{"compound": "fcc Cu Σ5 (310)[001] symmetric tilt GB with B on an interstitial site", "system": "one B per 0.20 nm² of grain boundary, 0 K tensile test along the boundary normal without Poisson contraction, 40-site bicrystal, smallest width 3.6 Å, boundary separation 12 Å, strain referenced to the pristine bicrystal length, tensile positive", "method": "PBEsol", "normal stress at 0% strain [GPa]": -2.7, "normal stress at 3% strain [GPa]": 3.2, "normal stress at 6% strain [GPa]": 8.3, "normal stress at 9% strain [GPa]": 12.5, "normal stress at 12% strain [GPa]": 15.3, "normal stress at 15% strain [GPa]": 17.8}